First-principles data

When a neutral Ca-site vacancy in intermetallic CaAu5 in F-43m (in the calcium-rich limit, using a cell of 24 atoms) is calculated with PBE (remark: doubtful: it includes the strain energy of another functional's geometry), the formation energy E_f is 3.65 eV.

When the (100) surface of θ-Al2Cu in I4/mcm (6.0 Å film) is calculated with PET-OMAD-S (machine-learned potential), the surface energy σ is 1.43 J m⁻².

We ran PBEsol on a neutral O-site vacancy (next to 1 Nb and 2 Ta) in tantalum niobium oxide TaNbO5 in Pm (28-atom host supercell) and found that its mean outward NN displacement Δr around the defect is -0.007 Å and its greatest distance moved by any host atom is 0.167 Å.

We ran PBE on the (010) face of barium cadmium antimonide Ba3Cd2Sb4 in C2/m (slab thickness = 7.4 Å) (remark: doubtful) and found that its workfunction is 3.32 eV.

We ran PBEsol on a slab cut parallel to the (0001) plane of intermetallic Ti3Pb (approximately 10 Å thick, with Al on the outermost Pb sites) and found that its mean nearest-neighbour distance is 2.747 Å, its distance between the outermost atomic planes is 7.060 Å and its substituent–host nearest-neighbor distance in the film is 2.807 Å.

We ran PET-OMAD-S (machine-learned potential) on the (11-20) face of CdBeSeTe in P3m1 (slab thickness = 12.5 Å) and found that its surface energy σ is 0.30 J m⁻².

We ran SevenNet-0+D3(BJ) (machine-learned potential) on the (100) face of GeSiO4 in Pmn2_1 (slab thickness = 8.4 Å) and found that its surface energy σ is 2.32 J m⁻².

We ran PBE on the (101) face of cesium manganese phosphide CsMn2P2 in I4/mmm (slab thickness = 7.4 Å) and found that its workfunction is 3.62 eV.

We ran PBEsol on the cesium rubidium gold germanide CsRb5Au2Ge8 in Pmm2 and found that its mean interatomic distance between cesium and its 12 nearest neighbouring atoms is 3.796 Å.

We ran PBE on a neutral P vacancy in chalcopyrite ZnGeP2 in I-42d (32-atom cell, from the pure elements) and found that its formation energy E_f is 1.94 eV.

We ran MACE-MPA-0+D3(BJ) (machine-learned potential) on In3GaAsP3 in Pm and found that its vt (polycrystal) is 2.432 km/s and its θD from the mean sound velocity is 276.8 K.

When a neutral Cu-site vacancy (next to 12 Cu) in intermetallic Cu7Ni in Fm-3m (in the nickel-rich limit, using a cell of 32 atoms) is calculated with MACE-MPA-0 (machine-learned potential), the formation energy E_f is 1.02 eV.

When breithauptite (NiSb) in P63/mmc is calculated with PBE, the electronic density of states near the Fermi level (within about 0.4 eV) is 0.597 states/eV per atom.

When a sheet of AsSbSeTe2 in R3m (1 layer) is calculated with LDA, the EA is 4.44 eV.

When the (0001) surface of hcp Cu in P63/mmc (10.3 Å film) is calculated with PBE (remark: doubtful: it includes the strain energy of another functional's geometry), the surface energy σ is 1.32 J m⁻². When Cu (Fm-3m) is measured, the mean surface energy is 1.7 J/m² (solid-vapor).

We ran PET-OMat-S (machine-learned potential) on a neutral V-on-Ni antisite in VNiSi in F-43m (24-atom cell, from the pure elements) and found that its formation energy E_f is 1.55 eV.

When the (100) surface of BaTa2O6 in Pbam (12.2 Å film) is calculated with PBE (remark: doubtful: it includes the strain energy of another functional's geometry), the surface energy σ is 0.73 J m⁻².

When intermetallic Fe2CoPd in P4/mmm is calculated with PBE, the lattice parameter a is 2.747 Å, the lattice parameter c is 6.745 Å, the mass per unit volume is 9.038 g/cm^3, the mean nearest-neighbour distance is 2.518 Å and the shortest interatomic distance d_min is 2.460 Å.

When a neutral Pt-site vacancy in a sheet of PtSe2 (platinum diselenide) (in the platinum-rich limit, using a cell of 36 atoms) is calculated with MACE-MPA-0 (machine-learned potential), the formation energy E_f is 3.28 eV.

When a neutral In vacancy in YSc2InN4 in I-4m2 (under -0.75% of biaxial strain in the (001) plane, 40-atom cell, from the pure elements) is calculated with PET-OMat-S (machine-learned potential), the formation energy E_f is 3.59 eV.

When intermetallic NaScHgCd in P4mm is calculated with PBEsol, the electronic density of states near the Fermi level (within about 0.2 eV) is 0.743 states/eV per atom, the average Fermi velocity is 3.890 10⁵ m/s, the Hill shear modulus is 19.17 GPa, the Hill-averaged Young's modulus is 49.31 GPa, the elastic stiffness constant C11 is 52.31 GPa and the elastic stiffness constant C12 is 36.28 GPa.

We ran r2SCAN on the (010) face of Ti6CN5 in C2/m (slab thickness = 4.5 Å) (remark: doubtful: it includes the strain energy of another functional's geometry) and found that its surface energy σ is 3.08 J m⁻².

When the (001) face of intermetallic NiFe in Pmma (slab thickness = 12.9 Å) is calculated with r2SCAN, the net magnetic moment μ is 1.84 μB per atom.

We ran PBEsol on Ge2BiSbTe5 in Cm and found that its computed highest occupied to lowest unoccupied eigenvalue gap is 0.000 eV.